First-principles data

compound & system & theory & remark & highest filled level relative to the wurtzite phase's (aligned at the anions) [eV] & lowest empty level relative to the wurtzite phase's (aligned at the anions) [eV] \\
\hline
(Mg, Hf) co-doped layered hexagonal Al0.67Sc0.33N with 2.08% Mg and 2.08% Hf on the cation sites, layers held flat & zero stress, one Al30Sc16HfMgN48 special quasirandom structure (SQS) & HSE06 on r²SCAN+rVV10 geometries & not checked against measurements & 1.21 & -0.61 \\
zinc blende ZnO with Ca on 33.3% of the cation sites & stress-free, one quasi-random Zn32Ca16O48 cell & HSE06 on r²SCAN+rVV10 geometries & not checked against measurements & -0.03 & -0.04 \\
GaN:Er (41.7 cat%), layered hexagonal structure with the layers fixed flat & zero stress, one Ga28Er20N48 special quasirandom structure (SQS) & HSE06 on r²SCAN+rVV10 geometries & not checked against measurements; 4f levels left out & 0.71 & -0.04 \\
nonpolar layered hexagonal AlN with its layers kept flat and 25% of its cation sites taken by B in unbroken chains along c & no applied stress or strain, modeled with an Al36B12N48 cell & HSE06 on r²SCAN+rVV10 geometries & not checked against measurements & 2.28 & -0.71 \\
zinc blende Al0.67Sc0.33N with Y on 12.5% of the cation sites & stress-free, one quasi-random Al26Sc16Y6N48 cell & HSE06 on r²SCAN+rVV10 geometries & not checked against measurements & -0.04 & -0.67 \\
NaCl-type Al0.75Sc0.25N with Y substituting 4.17% of the cations & zero stress, one Al34Sc12Y2N48 special quasirandom structure (SQS) & HSE06 on r²SCAN+rVV10 geometries & not checked against measurements & 1.18 & -0.90 \\
NaCl-type Al0.83Sc0.17N with Lu substituting 16.7% of the cations & zero stress, one Al32Sc8Lu8N48 special quasirandom structure (SQS) & HSE06 on r²SCAN+rVV10 geometries & not checked against measurements & 1.21 & -1.06 \\
calcium and tantalum co-doped zinc blende GaN, 33.3 at.% Ca and 16.7 at.% Ta on the cation sublattice & zero stress, one Ga24Ca16Ta8N48 special quasirandom structure (SQS) & HSE06 on r²SCAN+rVV10 geometries & not checked against measurements & -0.01 & -0.28 \\
cubic zinc-blende Ga0.75Sc0.25N with 8.33% of the cations substituted by Gd & zero stress, one Ga32Sc12Gd4N48 special quasirandom structure (SQS) & HSE06 on r²SCAN+rVV10 geometries & not checked against measurements; 4f levels left out & -0.10 & -0.20 \\
cubic zinc-blende GaN with 25% of the cations substituted by Sc & zero stress, one Ga36Sc12N48 special quasirandom structure (SQS) & HSE06 on r²SCAN+rVV10 geometries & not checked against measurements & -0.15 & -0.18 \\
(Mg, Ti) co-doped layered hexagonal GaN with 8.33% Mg and 8.33% Ti on the cation sites, layers held flat & zero stress, one Ga40Mg4Ti4N48 special quasirandom structure (SQS) & HSE06 on r²SCAN+rVV10 geometries & not checked against measurements & 0.47 & 0.21 \\
rock salt Ga0.75Sc0.25N with B on 12.5% of the cation sites & stress-free, one quasi-random Ga30Sc12B6N48 cell & HSE06 on r²SCAN+rVV10 geometries & not checked against measurements & -0.17 & -0.15 \\